DFT results

crystal & case & method & remark & initial-state O 1s binding-energy shift (relative to its element's mean in the defect-free film) [eV] & initial-state O 1s binding-energy shift (relative to the same atom without the defect) [eV] \\
\hline
non-crystalline InGaZnO$_4$ & O atom (bonded to 3 In and 1 Ga; 3.81 Å from the defect) at interstitial H (charge -1; as H on metal; nearest metals Zn at 1.7 Å, In at 1.9 Å, Zn at 2.4 Å, In at 3.1 Å and Ga at 3.5 Å) & r²SCAN & not checked against measurements; a learned potential made the glass; usually not the lowest form at this charge; without the cell's charged background, about 0.2 eV higher per unit of positive charge; with the core hole its sign may differ & -0.21 & -0.11 \\